DFT results

## antifluorite K2O (Fm-3m, No. 225)
r2SCAN+rVV10 results
bulk modulus K: 34 GPa